Simulation summary

r2SCAN+DMFT at 600 K with a fixed double counting run on Mn₂Ti (R3̄m, no. 166), double counting: fixed, bands: r2scan, kelvin: 600 finished: magnetic-ion contribution to the states at the poorer edge of the DMFT gap (0 if there is no gap or a wide band sets it) = 0.00 %
PBEsol+DMFT at 600 K with a fixed double counting run on B20 iron monogermanide, double counting: fixed, bands: pbesol, kelvin: 600 finished: magnetic-ion contribution to the states at the poorer edge of the DMFT gap (0 if there is no gap or a wide band sets it) = 0.00 %